Computed values

crystal & space group & case & theory & remark & formation energy [eV] \\
\hline
Cs$_2$TaF$_2$Br$_4$ & C2/m & neutral tantalum self-interstitial (Ta$_\text{i}$), 36-atom cell, μ$_i$ = μ$_i$(pure element) & r2SCAN+SOC & doubtful: it includes the strain energy of another functional's geometry & 3.30 \\
Zr$_5$Ag & P4/mmm & neutral vacant zirconium site (Va$_\text{Zr}$) (site 1 of 3), 24-atom cell, Ag-rich growth conditions & r²SCAN & - & 2.28 \\
Zn2STe & R3m & neutral S vacancy (site 2 of 2), 32-atom cell, from the pure elements & r²SCAN & - & 3.93 \\
HfPd$_4$In$_3$ & I4/mmm & neutral vacant palladium site (Va$_\text{Pd}$), 32-atom cell, μ$_i$ = μ$_i$(pure element) & GGA-PBEsol & - & 1.34 \\
IrCo$_5$Al$_2$ & Amm2 & neutral cobalt on the aluminum site (Co$_\text{Al}$) (site 1 of 2), 32-atom cell, μ$_i$ = μ$_i$(pure element) & r²SCAN & doubtful: the cells may differ in a second way, such as a distortion that only some of them made, so their differences needn't come from the stated change & 0.78 \\
Ga$_4$Al$_3$Sb$_7$ & R3 & neutral vacant antimony site (Va$_\text{Sb}$) (next to 3 Al and 1 Ga), 28-atom cell, μ$_i$ = μ$_i$(pure element) & r²SCAN & - & 3.83 \\
Hf$_2$ZrC$_3$ & C2/m & neutral vacant carbon site (Va$_\text{C}$) (next to 3 Hf and 3 Zr), 24-atom cell, μ$_i$ = μ$_i$(pure element) & r²SCAN & - & 1.73 \\
TiMo$_3$S$_2$Se$_6$ & P3m1 & neutral vacant sulfur site (Va$_\text{S}$) (site 2 of 2), 48-atom cell, μ$_i$ = μ$_i$(pure element) & PET-OMAD-S (machine-learned potential) & doubtful: it includes the strain energy of another functional's geometry & 3.40 \\
MnCu$_4$ZnAl$_2$ & P4/mmm & neutral vacant manganese site (Va$_\text{Mn}$), 32-atom cell, μ$_i$ = μ$_i$(pure element) & GGA-PBEsol & - & 0.86 \\
Mg$_2$HfZrRh$_4$ & P4/mmm & neutral vacant rhodium site (Va$_\text{Rh}$), 32-atom cell, μ$_i$ = μ$_i$(pure element) & HSE & doubtful: it includes the strain energy of another functional's geometry & 3.15 \\
La$_5$AgSn$_2$ & I4/mmm & neutral lanthanum on the silver site (La$_\text{Ag}$), 32-atom cell, μ$_i$ = μ$_i$(pure element) & DFT-LDA & doubtful: it includes the strain energy of another functional's geometry & -0.81 \\
TiNi3Si4 & Pmc21 & neutral Si vacancy (site 4 of 4), 32-atom cell, from the pure elements & HSE & doubtful: it includes the strain energy of another functional's geometry & 1.90 \\